Computed values

Compound  Space group  lab value  Method  E_f [eV atom⁻¹]
geikielite (magnesium titanium trioxide)  R-3  formation enthalpy = -1572.6 kJ/mol, or -3.2598 eV/atom (trigonal, 298 K)  DFT-r2SCAN  -3.29